PBE gives orthorhombic Sr$_{2}$PbTiO$_{6}$ (space group Amm2) (remark: doubtful) a ρ of 6.084 g/cm3, a unit-cell parameter b of 5.896 Å, a cell length c of 6.025 Å and an average distance from the Pb site to its 6 nearest neighbors of 2.137 Å.
Experiment gives Zr (P63/mmc) a density of 6.506 g/cm³ (at STP) and a = 3.23, c = 5.14 Å (α). PBEsol predicts that alpha-Zr has a ρ of 6.733 g/cm3, an average distance from each atom to its closest neighbor of 3.151 Å, a unit cell dimension a of 3.187 Å, a cell length c of 5.115 Å and an average distance from the Zr site to its 12 nearest neighbors of 3.169 Å.
As measured, unstrained TiS2 (C6, P-3m1) has a density of 3.27 g/cm³. PBE gives cubic TiS$_{2}$ (space group Fd$\bar{3}$m) (+0.75% biaxial strain parallel to (001)) a ρ of 3.119 g/cm3, an average distance from each atom to its closest neighbor of 2.430 Å, a shortest Ti–neighbor distance in the first coordination shell of 2.430 Å, a maximum first-shell bond length around titanium of 2.438 Å and a (001) out-of-plane strain of -0.650 %.
As measured, unstrained YAl2 (Fd-3m) has a density of 3.933 g/cm³ (X-ray density). PBE gives YAl2 (space group Fd-3m) (+0.5% biaxial strain in the (001) plane) a ρ of 3.857 g/cm3, an average distance from each atom to its closest neighbor of 2.946 Å, a shortest Al–neighbor distance in the first coordination shell of 2.788 Å, a maximum first-shell bond length around aluminum of 2.798 Å and a (001) out-of-plane strain of -0.192 %.